Computed values

bare Ru(0001), C atom (in C2H6N; bonded to 3 H and N; one of 2 alike) of reacted W(NtBu)2(NMe2)2 (split into C10H24N3W (on Ru) and C2H6N (on Ru)), coverage 0.63 per nm² by r2SCAN ΔSCF on r2SCAN+rVV10 geometries (remark: not checked against measurements; other products may be lower) => core-level C 1s binding-energy shift (relative to C bonded to 3 H and N in gaseous W(NtBu)2(NMe2)2, after adding the adsorbate-free surface's work function) -0.78 eV, initial-state part of the C 1s shift (relative to C bonded to 3 H and N in gaseous W(NtBu)2(NMe2)2, after adding the adsorbate-free surface's work function) 1.77 eV, final-state (screening) part of the C 1s shift (relative to C bonded to 3 H and N in gaseous W(NtBu)2(NMe2)2, after adding the adsorbate-free surface's work function) -2.55 eV
monoclinic HfO2(-111) hydroxylated to 2.3 bridged and 2.3 terminal OH groups/nm², C atom (bonded to 3 C and Hf; one of 2 alike) of intact adsorbed Hf(MeCp)2Me(OMe), coverage 0.76 × 10¹⁴ cm⁻² by HSE06 ΔSCF on r2SCAN+rVV10 geometries (remark: not checked against measurements) => core-level C 1s binding-energy shift (relative to C bonded to 3 C and Hf in gaseous Hf(MeCp)2Me(OMe)) -0.28 eV
Mo(110) with one threefold-site O atom per two top-layer Mo atoms (2×1 periodicity), C atom (bonded to 3 H and C; one of 2 alike) of intact adsorbed ZnEt2, coverage 0.89 × 10¹⁴ cm⁻² by r2SCAN ΔSCF on r2SCAN+rVV10 geometries (remark: not checked against measurements; at best metastable, as a reacted form is lower) => C 1s binding energy shift relative to C bonded to 3 H and C in gas-phase diethylzinc, after adding the work function of the adsorbate-free surface -1.44 eV, initial-state part of the C 1s shift (relative to C bonded to 3 H and C in gaseous ZnEt2, after adding the adsorbate-free surface's work function) 0.74 eV, final-state (screening) part of the C 1s shift (relative to C bonded to 3 H and C in gaseous ZnEt2, after adding the adsorbate-free surface's work function) -2.18 eV
Cu(111) (clean surface), C atom (bonded to 3 H and Al; one of 2 alike) of intact adsorbed AlMe2F, coverage 1.14 × 10¹⁴ cm⁻² by RPBE ΔSCF on r2SCAN+rVV10 geometries (remark: not checked against measurements) => core-level C 1s binding-energy shift (relative to C bonded to 3 H and Al in gaseous AlMe2F, after adding the adsorbate-free surface's work function) -2.43 eV
hydroxylated (-111) surface of monoclinic ZrO2 with 4.5 bridging OH groups per nm², C atom (in C3H9Si; bonded to 3 H and Si; one of 3 alike) of the adsorbed product of the step O-H* + SiMe3(NMe2) → O-SiMe3* + HNMe2, coverage 0.75 × 10¹⁴ cm⁻² by HSE06 ΔSCF on r2SCAN+rVV10 geometries (remark: not checked against measurements; the product may have lower forms) => ΔBE(C 1s) vs. C bonded to 3 H and 1 Si in Me3SiNMe2(g) -0.77 eV
a-Al2O3 (7.2 OH/nm²), C atom (bonded to O and Ru; one of 2 alike) of intact adsorbed RuCpEt(CO)2, coverage 0.90 × 10¹⁴ cm⁻² by HSE06 ΔSCF on r2SCAN+rVV10 geometries (remark: not checked against measurements; one small patch, and a learned potential made the glass; the surface is metastable, as it has a lower form) => core-level C 1s binding-energy shift (relative to C bonded to O and Ru in gaseous RuCpEt(CO)2) -0.05 eV
α-cristobalite SiO2(101) with 4.9 single silanols per nm², C atom (in C7H9O2Si; bonded to 3 H and O) of the adsorbed product of the step O-SiPh(OMe)2* + H2O → O-SiPh(OH)(OMe)* + MeOH (earlier: SiPh(OMe)3 binds at O-H and loses OMe as MeOH), coverage 0.61 per nm² by HSE06 ΔSCF on r2SCAN+rVV10 geometries (remark: not checked against measurements; the product may have lower forms) => core-level C 1s binding-energy shift (relative to C bonded to 3 H and O in gaseous SiPh(OMe)3) -0.18 eV
(2×1)-reconstructed Si(100) surface with each dimer atom capped by one H, C atom (in C8H11O2Si; bonded to 2 C and Si) of the adsorbed product of the step Si-H* + SiPh(OMe)3 → Si-SiPh(OMe)2* + MeOH, coverage 0.85 × 10¹⁴ cm⁻² by HSE06 ΔSCF on r2SCAN+rVV10 geometries (remark: not checked against measurements; the product may have lower forms) => core-level C 1s binding-energy shift (relative to C bonded to 2 C and Si in gaseous SiPh(OMe)3) -0.85 eV
beta-Si3N4 (0001) (clean surface), C atom (in C4H11NSi; bonded to 2 H and Si, and to Si of the surface) of reacted SiMe3(NMe2) (split into C4H11NSi (on N and Si), H (on N) and CH3 (on Si)), coverage 0.67 × 10¹⁴ cm⁻² by r2SCAN ΔSCF on r2SCAN+rVV10 geometries (remark: not checked against measurements; the surface is metastable, as it has a lower form; other products may be lower) => ΔBE(C 1s) vs. C bonded to 3 H and 1 Si in Me3SiNMe2(g) -0.14 eV, initial-state contribution to the C 1s core-level shift relative to C bonded to 3 H and Si in gas-phase SiMe3(NMe2) 1.77 eV, ΔBE_FS(C 1s) (final-state term, vs C bonded to 3 H and Si in gas-phase Me3SiNMe2) -1.91 eV
p(2×2)-O/Ir(111) (0.25 ML, fcc hollow), C atom (bonded to O and Co, and to O of the surface) of intact adsorbed CoCp(CO)2, coverage 0.98 × 10¹⁴ cm⁻² by PBEsol ΔSCF on r2SCAN+rVV10 geometries (remark: not checked against measurements; partly dissociated, with a bond stretched by over 18%; at best metastable, as a reacted form is lower; a bond of the surface opens) => C 1s CLS (ref. C bonded to O and Co in gaseous Co(C5H5)(CO)2, work function of the adsorbate-free surface added) -0.80 eV
amorphous InGaZnO4 with 6.9 OH per nm², C atom (bonded to 3 H and N; one of 8 alike) of intact adsorbed Sn(NMe2)4, coverage 0.86 per nm² by PBEsol ΔSCF on r2SCAN+rVV10 geometries (remark: not checked against measurements; one small patch, and a learned potential made the glass; the surface is metastable, as it has a lower form; at best metastable, as a reacted form is lower) => C 1s core-level shift relative to C bonded to 3 H and N in gas-phase Sn(NMe2)4 -0.52 eV
bare NiAl(110), C atom (bonded to 3 H and C; one of 3 alike) of intact adsorbed tBuNH2, coverage 1.08 per nm² by RPBE ΔSCF on r2SCAN+rVV10 geometries (remark: not checked against measurements; the hole is probably overscreened in this small cell) => core-level C 1s binding-energy shift (relative to C bonded to 3 H and C in gaseous tBuNH2, after adding the adsorbate-free surface's work function) -0.54 eV
SiO2 on the polar planes of SiC (4H polytype, model 4), C atom (bonded to 1 H at 1.11 Å and 3 Si at 1.82 to 1.86 Å; bonded to the added H; 1.4 Å into the 4H-SiC from the interface at the Si face (0001) of 4H-SiC) at a regular C-C bond with added H (charge 0; spin moment 1 μB; 1.0 Å into the 4H-SiC from the interface at the Si face (0001) of 4H-SiC) in a stack by HSE06 ΔSCF (remark: atoms' shifts narrowly missed their lab check; one small model of the interface; the mean of any spin-split line; the passivant doesn't stay bonded at the defect; the named bond stays whole, and another breaks) => defect-induced shift in the C 1s binding energy of the same atom -1.02 eV
pristine RuAl(110), C atom (bonded to 3 H and Si; one of 3 alike) of intact adsorbed SiMe3Cl, coverage 1.00 × 10¹⁴ cm⁻² by RPBE ΔSCF on r2SCAN+rVV10 geometries (remark: not checked against measurements; at best metastable, as a reacted form is lower; the hole is probably overscreened in this small cell; a charge-transfer final state, so the main line may lie higher) => C 1s XPS chemical shift vs. C bonded to 3 H and Si in TMCS vapor with the work function of the adsorbate-free surface added -0.22 eV
clean (111) facet of bixbyite-structured In2O3, C atom (in C2H5S; bonded to 3 H and C) of reacted EtSH (split into C2H5S (on In) and H (on O)), coverage 0.56 × 10¹⁴ cm⁻² by HSE06 ΔSCF on r2SCAN+rVV10 geometries (remark: not checked against measurements; other products may be lower) => C 1s core-level shift (CLS) with respect to carbon bonded to 3 H and one C in the free ethanethiol molecule -0.81 eV
W(110) (clean surface), C atom (in C4H9S; bonded to 3 H and C) of reacted BuSH (split into C4H9S (on W) and H (on W)), coverage 0.88 × 10¹⁴ cm⁻² by RPBE ΔSCF on r2SCAN+rVV10 geometries (remark: not checked against measurements; other products may be lower) => core-level C 1s binding-energy shift (relative to C bonded to 3 H and C in gaseous BuSH, after adding the adsorbate-free surface's work function) -1.09 eV